Computed values

gas-phase abstraction Mo((CH3)3CN)2Cl2 + H → Mo(CH3C(CH2)(CH3)N)((CH3)3CN)Cl2 + H2 by ωB97X-D3(BJ) (remark: a species has a lower, rearranged form) → ΔS of reaction at 1 bar and 298 K 29.7 J/(mol K), zero-point energy correction to the reaction enthalpy -12.5 kJ mol⁻¹
the gas-phase oxidative addition Cu(acac) + HI → CuH(acac)I, acac: acetylacetonate by ωB97X-D3(BJ) (remark: a species has a lower, rearranged form; a species is a high-lying triplet, not what would really form) → ΔS of reaction at 1 bar and 298 K -116.1 J/(mol K), zero-point energy correction to the reaction enthalpy -3.6 kJ mol⁻¹